Simulation summary

Ba$_3$SbBO$_3$ in P6$_3$/mmc, hexagonal by HSE06 -> calculated direct gap E$_g$^dir 2.44 eV, calculated E$_{gap}$ with SO coupling 2.32 eV, volumetric mass density 4.98 g/cm³, E$_{hull}$ (compound itself excluded from the hull) -41 meV/atom